AgScSe2 [P-421m]
functional: r2SCAN, averaged at 300 K
average hole effective mass: 0.51 m₀

γ-zirconium monohydride
functional: r²SCAN
density: 5.84 g/cm3
signed distance to the hull of all other phases (positive above): -11 meV per atom
cohesive energy Ec: 4.50 eV/atom
DOS(EF): 0.43 per eV per atom

ZnNbVO6 [Cm]
functional: r²SCAN
ion-clamped dielectric constant: 5.08

CaAu2Zn3 [P6/mmm]
functional: r²SCAN
magnetic moment: 0.0 μB/atom